First-principles data

* bare (110)-oriented tantalum surface, surface Ta atom (bonded to 10 Ta, and to S of the adsorbate; 0.1 Å above the adsorbate-free surface's top heavy atom; one of 2 alike) beside intact adsorbed EtSH, 0.81 nm⁻² coverage: PBEsol ΔSCF on r2SCAN+rVV10 geometries (remark: its lab check passed, but had no case like this; at best metastable, as a reacted form is lower) binding energy of the Ta 4f7/2 photoemission line (zero at the Fermi level, calibrated using one measured line) 21.93 eV, Ta 4f7/2 BE shift from the substrate signal 0.37 eV